First-principles data

harmonic transition-state theory on optB88-vdW//rev-vdW-DF2 predicts that the reaction Mo(N(CH3)2)4* + O* → Mo(CH3NCH2)(N(CH3)2)3* + OH* on Mo(321) (remark: the same calculation in rev-vdW-DF2 missed its lab check on barriers) has a log10 of the forward rate constant in site⁻¹ s⁻¹ at 200 °C and unit coverages of 4.4, a log10 of the forward rate constant in site⁻¹ s⁻¹ at 300 °C and unit coverages of 6.1, a log10 of the forward rate constant in site⁻¹ s⁻¹ at 400 °C and unit coverages of 7.2 and a log10 of the reverse reaction rate per site in s⁻¹ at unit coverages and 300 °C of 5.1.

harmonic transition-state theory on r2SCAN+rVV10//rev-vdW-DF2 predicts that Al(CH3)* dissociation into Al* and CH3* on Rh(211) (remark: the same calculation in rev-vdW-DF2 missed its lab check on barriers; the slab's lower magnetic state isn't used) has a log10(k1/s⁻¹), forward step, T = 200 °C of 8.1, a log10(k1/s⁻¹), forward step, T = 300 °C of 8.7, a log10(k1/s⁻¹), forward step, T = 400 °C of 9.2 and a log10 of the reverse reaction rate per site in s⁻¹ at unit coverages and 300 °C of 8.4.